DFT results

gas-phase dissociation SnMe3(SiH3)⁻ → SnMe3⁻ + SiH3
functional: ωB97M-V//ωB97X-D3(BJ)
remark: not checked against measurements; the ion is at best metastable
dissociation energy (T = 0 K): 1.05 eV

gas-phase dissociation AsCl2(OEt)⁺ → AsCl2⁺ + OEt
functional: ωB97M-V//ωB97X-D3(BJ)
remark: not checked against measurements; a structure keeps a stray imaginary mode; the ion is at best metastable
dissociation energy (T = 0 K): 1.87 eV

the gas-phase dissociation WF2(OH)⁺ → WF2 + OH⁺
functional: ωB97M-V//ωB97X-D3(BJ)
remark: not checked against measurements; a ground state's spin is unsure; spin-contaminated
dissociation energy (T = 0 K): 9.57 eV

the gas-phase dissociation HfCl3(NCO)⁻ → HfCl2(NCO) + Cl⁻
functional: ωB97M-V//ωB97X-D3(BJ)
remark: not checked against measurements
dissociation energy (T = 0 K): 2.88 eV

gas-phase dissociation SiH2(vinyl)⁺ → SiH2 + C2H3⁺
functional: ωB97M-V//ωB97X-D3(BJ)
remark: not checked against measurements
dissociation energy (T = 0 K): 4.51 eV

breakup of the free Hf(OH)3⁻ ion into separated Hf(OH)2 and OH⁻ fragments
functional: ωB97M-V//ωB97X-D3(BJ)
remark: not checked against measurements
dissociation energy (T = 0 K): 4.07 eV

the gas-phase dissociation InS⁺ → In + S⁺
functional: ωB97M-V//ωB97X-D3(BJ)
remark: not checked against measurements
dissociation energy (T = 0 K): 5.09 eV

the gas-phase dissociation MoMeCl4⁻ → MoCl4⁻ + CH3
functional: ωB97M-V//ωB97X-D3(BJ)
remark: not checked against measurements
dissociation energy (T = 0 K): 1.87 eV

gas-phase dissociation WF5(OSiMe3)⁻ → WF4(OSiMe3)⁻ + F
functional: ωB97M-V//ωB97X-D3(BJ)
remark: not checked against measurements; a ground state's spin is unsure
dissociation energy (T = 0 K): 5.69 eV

gas-phase reaction GeClI⁻ → GeI⁻ + Cl
functional: ωB97M-V//ωB97X-D3(BJ)
remark: not checked against measurements
dissociation energy (T = 0 K): 4.17 eV

the gas-phase dissociation MoOS⁺ → MoO + S⁺
functional: ωB97M-V//ωB97X-D3(BJ)
remark: not checked against measurements
dissociation energy (T = 0 K): 6.69 eV

the gas-phase dissociation GaCl3(PMe3)⁺ → GaCl2(PMe3)⁺ + Cl
functional: ωB97M-V//ωB97X-D3(BJ)
remark: not checked against measurements
dissociation energy (T = 0 K): 1.36 eV

gas-phase dissociation Ge(OMe)4⁻ → Ge(OMe)3⁻ + OCH3
functional: ωB97M-V//ωB97X-D3(BJ)
remark: not checked against measurements
dissociation energy (T = 0 K): 1.20 eV

the gas-phase dissociation TaOF2⁺ → TaOF⁺ + F
functional: ωB97M-V//ωB97X-D3(BJ)
remark: not checked against measurements
dissociation energy (T = 0 K): 5.87 eV

bond cleavage in isolated BBr2(SH)⁻ giving BBr2⁻ + SH
functional: ωB97M-V//ωB97X-D3(BJ)
remark: not checked against measurements
dissociation energy (T = 0 K): 3.27 eV

gas-phase dissociation P(tBu)Cl2⁺ → P(tBu)Cl⁺ + Cl
functional: ωB97M-V//ωB97X-D3(BJ)
remark: not checked against measurements
dissociation energy (T = 0 K): 2.53 eV

AlHCl⁺ → AlCl⁺ + H (gas phase)
functional: ωB97M-V//ωB97X-D3(BJ)
remark: not checked against measurements
dissociation energy (T = 0 K): 3.31 eV

gas-phase reaction CH3Br⁻ (weakly bound complex) → CH3⁻ + Br
functional: ωB97M-V//ωB97X-D3(BJ)
remark: not checked against measurements
dissociation energy (T = 0 K): 3.31 eV

gas-phase dissociation BBr3(PMe3)⁺ → BBr3 + PMe3⁺
functional: ωB97M-V//ωB97X-D3(BJ)
remark: not checked against measurements
dissociation energy (T = 0 K): 0.47 eV

GeH2FCl⁺ → GeH2Cl⁺ + F (gas phase)
functional: ωB97M-V//ωB97X-D3(BJ)
remark: not checked against measurements
dissociation energy (T = 0 K): 1.83 eV

loss of Cl⁻ from gaseous InCl2(NH2)⁻ to give InCl(NH2)
functional: ωB97M-V//ωB97X-D3(BJ)
remark: not checked against measurements
dissociation energy (T = 0 K): 2.05 eV

gas-phase dissociation Mn(MeCp)(CO)⁻ → Mn(CO) + MeCp⁻
functional: ωB97M-V//ωB97X-D3(BJ)
remark: not checked against measurements; spin-contaminated; a ligand is only loosely held, with no true bond
dissociation energy (T = 0 K): 1.63 eV

gas-phase dissociation SiF2(SMe)⁺ → SiF(SMe) + F⁺
functional: ωB97M-V//ωB97X-D3(BJ)
remark: not checked against measurements
dissociation energy (T = 0 K): 14.46 eV

bond cleavage in isolated NSi2H6⁻ giving SiH3N⁻ + SiH3, parent molecule: disilylaminyl radical
functional: ωB97M-V//ωB97X-D3(BJ)
remark: not checked against measurements
dissociation energy (T = 0 K): 5.44 eV